1. alpha-quartz SiO2 (P3221), Al on Si's site next to Al on Si's site, charge -1, C1 symmetry: HSE06 at r²SCAN's lattice average Al–O bond length over 3 bonds to the defect Al 1.706 Å